crystal & symmetry & case & functional & remark & result \\
\hline
CuAl7 & P4/mmm & Co substituting for Cu, 1 in 4 & PET-OMat-S (machine-learned potential) & - & ΔE$_{sub}$ -0.6 eV \\
Sr3PbTe4 & P4/mmm & (110) surface, 6.6 Å film & DFT-LDA & - & ionization energy 4.9 eV \\
tetragonal CuHf$_4$Rh & P4/mmm & - & PET-OMAD-S (machine-learned potential) & - & shear modulus (VRH average) 50.58 GPa; Hill-averaged Young's modulus 134.0 GPa; C$_{11}$ 191.5 GPa; C$_{12}$ 92.93 GPa; C$_{13}$ 106.8 GPa; C$_{33}$ 155.5 GPa \\
trigonal Ga$_2$La$_2$NiPd$_3$ & P3m1 & Ni$_{\mathrm{Ga}}$[0] center (next to 3 Ni and 3 Pd), 32-atom supercell & r2SCAN meta-GGA & - & average DOS within approximately ±0.4 eV of the Fermi level 0.557 states/eV per atom \\
tetragonal Ag$_2$CuPS$_4$ (100) & I$\bar{4}$ & 8.3 Å slab & HSE06 hybrid DFT & - & EA 3.8 eV \\
tetragonal BaGe$_2$NiRu (100) & I$\bar{4}$m2 & 6.1 Å slab & GGA-PBEsol & - & surface energy σ 1.3 J m⁻² \\
triclinic Bi$_5$Sn$_2$Sr$_4$ & P$\bar{1}$ & V$_{\mathrm{Sn}}$[0] center, pure-element reservoirs, 33-atom supercell & GGA-PBEsol & - & defect formation enthalpy ΔH$_f$ 0.6 eV \\
L12 Rh$_3$Ta & Pm$\bar{3}$m & W$_{\mathrm{Rh}}$ center, 1/24 substitution & BLYP & - & average DOS within approximately ±0.4 eV of the Fermi level 0.633 states/eV per atom \\
NaLi3PtO4 & Cm & - & OFR2 & doubtful: a missing or small moment may come from starting with too little spin, or none & average DOS within approximately ±0.4 eV of the Fermi level 0.720 states/eV per atom \\
tetragonal F$_2$O$_3$Sr$_2$Ti (100) & P4/nmm & 3.8 Å slab & r²SCAN+D3(BJ) & - & surface energy σ 0.8 J m⁻² \\
tetragonal CuIn$_4$Pd (100) & I422 & 13.2 Å slab & HSE06 hybrid DFT & doubtful: it includes the strain energy of another functional's geometry & surface energy σ 0.8 J m⁻² \\
orthorhombic AgAu$_4$Ba$_2$Zn$_3$ & C222 & In$_{\mathrm{Zn}}$ center (4-fold site), 1/9 substitution & GGA-PBEsol & - & average DOS within approximately ±0.4 eV of the Fermi level 0.433 states/eV per atom \\
tetragonal Ge$_5$TeY$_8$ & I$\bar{4}$ & Bi$_{\mathrm{Ge}}$ center (site 1 of 2), 1/10 substitution & r2SCAN meta-GGA & - & ΔE$_{sub}$ 0.4 eV \\
tetragonal Co$_4$Ti$_3$V (110) & P4/mmm & 6.2 Å slab & SevenNet-0 (machine-learned potential) & - & surface energy σ 1.4 J m⁻² \\
tetragonal In$_2$Rh$_2$Sn (100) & P4/mbm & 7.1 Å slab & r²SCAN+SOC & - & workfunction 4.5 eV \\
hexagonal CaPPt (11$\bar{2}$0) & P6$_3$/mmc & 8.0 Å slab & r²SCAN+SOC & doubtful: it includes the strain energy of another functional's geometry & surface energy σ 1.3 J m⁻² \\
tetragonal O$_6$Pb$_2$TiZr & P4mm & V$_{\mathrm{O}}$[0] center (next to 2 Ti), 30-atom supercell & r2SCAN meta-GGA & - & mean radial shift ⟨Δr⟩ of the defect's first neighbours (negative if inward) 0.164 Å; largest displacement of a host atom 0.274 Å \\
hexagonal Al$_5$Co$_2$ & P6$_3$/mmc & Pd$_{\mathrm{Al}}$ center (next to 6 Al and 6 Co), 1/20 substitution & r2SCAN meta-GGA & - & lattice parameter along the a axis 7.608 Å; c-axis lattice parameter 7.587 Å; ⟨d$_{NN}$⟩ (dopant site, 12-fold coordination) 2.574 Å; atomic volume change ΔΩ/Ω$_0$ 0.749 % \\
monoclinic Ag$_3$BiTe$_4$ & C2/m & V$_{\mathrm{Te}}$[0] center (next to 4 Ag and 2 Bi), 24-atom supercell & DFT-LDA & - & average DOS within approximately ±0.4 eV of the Fermi level 0.378 states/eV per atom \\
tetragonal Hf$_3$MgPd$_4$ & P4/mmm & V$_{\mathrm{Pd}}$[0] center, pure-element reservoirs, 32-atom supercell & PET-OMat-S (machine-learned potential) & - & defect formation enthalpy ΔH$_f$ 2.2 eV \\
Pb6Se5Te & Pmmm & neutral Pb vacancy (site 4 of 4), 24-atom cell, from the pure elements & GGA-PBEsol & - & defect formation enthalpy ΔH$_f$ 2.2 eV \\
tetragonal Pt$_5$Sn$_2$ & P4/mmm & - & DFT-LDA & doubtful: it includes the strain energy of another functional's geometry & formation energy per atom -0.3 eV atom⁻¹ \\
TiSnS3Se & - & neutral S vacancy (site 4 of 6) in a sheet, 36-atom cell & DFT-LDA & doubtful & EA 5.7 eV \\
tetragonal CrIr$_2$Rh (100) & I$\bar{4}$m2 & 7.5 Å slab & MS0 & - & calculated E$_g$ 0.0 eV \\